{"compound": "amorphous ternary oxide containing gallium and zinc in a mole ratio of 1 to 2", "system": "O atom (bonded to 2 Ga and 1 Zn; 3.28 Å from the defect) at interstitial H (charge -1; as a hydroxyl; nearest metals Ga at 2.3 Å, Zn at 2.4 Å, Zn at 2.6 Å, Zn at 2.7 Å and Zn at 3.0 Å)", "method": "r2SCAN", "remark": "such values missed their lab check; a learned potential made the glass; metals trap two of the electrons, and in HSE06 such forms are almost never as stable as charge +1; includes a lasting rearrangement of the glass", "NQCC C_Q for ¹⁷O [MHz]": 4.68, "asymmetry parameter of the nuclear quadrupole interaction": 0.21}
{"compound": "amorphous ternary oxide containing indium and gallium in a mole ratio of 3 to 1", "system": "O atom (bonded to 4 In at 2.12 to 2.38 Å), quenched, defect-free, sample ID 8", "method": "HSE06 on r2SCAN geometries", "remark": "such values missed their lab check; a learned potential made the glass", "NQCC C_Q for ¹⁷O [MHz]": -3.06}
{"compound": "amorphous ternary oxide containing gallium and zinc in a mole ratio of 1 to 1", "system": "O atom (bonded to 2 Ga and 1 Zn; 3.93 Å from the defect) at interstitial H (charge +1; as a hydroxyl; nearest metals Zn at 2.4 Å, Zn at 2.5 Å, Zn at 2.5 Å, Ga at 3.0 Å and Zn at 3.0 Å)", "method": "r2SCAN", "remark": "such values missed their lab check; a learned potential made the glass", "NQCC C_Q for ¹⁷O [MHz]": 5.27, "asymmetry parameter of the nuclear quadrupole interaction": 0.10}
{"compound": "non-crystalline In–Ga–Zn oxide with [In]:[Ga]:[Zn] = 10:1:1", "system": "O atom (bonded to 4 In at 2.13 to 2.35 Å), quenched, defect-free, sample ID 5", "method": "r2SCAN", "remark": "such values missed their lab check; a learned potential made the glass; the sign means little, as η is near 1", "NQCC C_Q for ¹⁷O [MHz]": -3.10, "asymmetry parameter of the nuclear quadrupole interaction": 0.95}
{"compound": "non-crystalline In–Ga–Zn oxide with [In]:[Ga]:[Zn] = 3:2:1", "system": "O atom (bonded to 2 In and 1 Ga at 1.80 to 2.09 Å), quenched, defect-free, sample ID 8", "method": "r2SCAN", "remark": "such values missed their lab check; a learned potential made the glass", "NQCC C_Q for ¹⁷O [MHz]": 4.17, "asymmetry parameter of the nuclear quadrupole interaction": 0.18}
{"compound": "non-crystalline In–Ga–Zn oxide with [In]:[Ga]:[Zn] = 2:1:3", "system": "O atom (bonded to 4 Zn at 1.95 to 2.05 Å), quenched, defect-free, sample ID 7", "method": "r2SCAN", "remark": "such values missed their lab check; a learned potential made the glass", "NQCC C_Q for ¹⁷O [MHz]": 2.05, "asymmetry parameter of the nuclear quadrupole interaction": 0.86}
{"compound": "non-crystalline In–Ga–Zn oxide with [In]:[Ga]:[Zn] = 1:4:1", "system": "O atom (bonded to 2 Ga and 1 Zn; 3.39 Å from the defect) at interstitial H (charge +1; as a hydroxyl; nearest metals Ga at 2.5 Å, Ga at 2.5 Å, Ga at 2.8 Å, Ga at 2.8 Å and In at 3.0 Å)", "method": "HSE06 on r2SCAN geometries", "remark": "such values missed their lab check; a learned potential made the glass", "NQCC C_Q for ¹⁷O [MHz]": 4.22}
{"compound": "non-crystalline In–Ga–Zn oxide with [In]:[Ga]:[Zn] = 2:1:2", "system": "O atom (bonded to 3 In and 1 Ga at 2.10 to 2.37 Å), quenched, defect-free, sample ID 7", "method": "HSE06 on r2SCAN geometries", "remark": "such values missed their lab check; a learned potential made the glass", "NQCC C_Q for ¹⁷O [MHz]": -1.72}
{"compound": "a-InGaZnO4 (cooling rate 3 K/ps)", "system": "O atom (bonded to 1 In, 2 Ga and 1 Zn; 3.27 Å from the defect) at an O vacancy holding one H (charge -1; as H on metal; the missing O was bonded to 1 In, 1 Ga and 2 Zn; nearest metals Zn at 1.3 Å, Ga at 1.9 Å, Zn at 1.9 Å, In at 2.6 Å and Ga at 3.2 Å)", "method": "HSE06 on r2SCAN geometries", "remark": "such values missed their lab check; a learned potential made the glass; it may ionize in a larger cell; metals trap two of the electrons, and in HSE06 such forms are almost never as stable as charge +1", "NQCC C_Q for ¹⁷O [MHz]": -1.75}
{"compound": "amorphous ternary oxide containing indium and gallium in a mole ratio of 2 to 1", "system": "O atom (bonded to 3 In; 3.07 Å from the defect) at an O vacancy (charge 0; the missing O was bonded to 1 In and 2 Ga; nearest metals In at 1.5 Å, Ga at 1.9 Å, In at 3.2 Å, Ga at 3.2 Å and Ga at 3.4 Å)", "method": "r2SCAN", "remark": "such values missed their lab check; a learned potential made the glass; includes a lasting rearrangement of the glass", "NQCC C_Q for ¹⁷O [MHz]": 4.41, "asymmetry parameter of the nuclear quadrupole interaction": 0.22}
{"compound": "non-crystalline In–Ga–Zn oxide with [In]:[Ga]:[Zn] = 1:3:6", "system": "O atom (bonded to 1 In and 2 Ga; 3.75 Å from the defect) at interstitial H (charge +1; as a hydroxyl; nearest metals Zn at 2.4 Å, Zn at 2.4 Å, Zn at 2.6 Å, Ga at 2.8 Å and Zn at 2.8 Å)", "method": "LAK on r2SCAN geometries", "remark": "such values missed their lab check; a learned potential made the glass; includes a lasting rearrangement of the glass", "NQCC C_Q for ¹⁷O [MHz]": 4.70}
{"compound": "amorphous ternary oxide containing indium and gallium in a mole ratio of 1 to 2", "system": "O atom (bonded to 3 Ga; 2.87 Å from the defect) at an O vacancy holding one H (charge -1; as H on metal; the missing O was bonded to 3 Ga; nearest metals Ga at 2.0 Å, Ga at 2.0 Å, Ga at 2.6 Å, In at 3.2 Å and Ga at 3.3 Å)", "method": "LAK on r2SCAN geometries", "remark": "such values missed their lab check; a learned potential made the glass; metals trap two of the electrons, and in HSE06 such forms are almost never as stable as charge +1", "NQCC C_Q for ¹⁷O [MHz]": 5.42}